DFT results

2H-tantalum disulfide | r²SCAN+rVV10 | calculated lowest direct bandgap: 0.22 eV
SnGe2O6 [P312, no. 149] | DFT-HSE06 | calculated lowest direct bandgap: 2.54 eV | D_calc: 6.70 g cm⁻³ | energy relative to competing phases: 217 meV per atom
NaSnSbTe3 [P3m1, no. 156] | DFT-HSE06 | calculated lowest direct bandgap: 0.75 eV
CsRbSeO4 [C2/m, no. 12] | DFT-r2SCAN | calculated lowest direct bandgap: 4.69 eV
antifluorite lithium sulfide | DFT-HSE06 | calculated lowest direct bandgap: 5.39 eV | D_calc: 1.67 g cm⁻³ | energy relative to competing phases: -753 meV per atom; vs measured: density 1.66 g/cm³
SrGe2O5 [P-1] | DFT-r2SCAN | calculated lowest direct bandgap: 3.25 eV
Al2Ti3S6Cl6 [P-31m, no. 162] | DFT-HSE06 | calculated lowest direct bandgap: 1.21 eV
stannite-type Cu2HgSiTe4 | DFT-HSE06 | calculated lowest direct bandgap: 0.88 eV